{"compound": "Mg₇B", "space_group": "C2/m", "method": "r2SCAN", "energy of formation [eV per atom]": 0.05}
{"compound": "Nb₃WC₄", "space_group": "R3̄m", "method": "r2SCAN", "energy of formation [eV per atom]": -0.37}
{"compound": "Ba₂BiGaO₅", "space_group": "Pbcm", "method": "r2SCAN+U", "energy of formation [eV per atom]": -2.39}
{"compound": "rutile hafnia", "method": "r2SCAN+U", "energy of formation [eV per atom]": -3.86, "expt.": "HfO2 (monoclinic, P21/c): formation enthalpy = -1113 kJ/mol (298 K)"}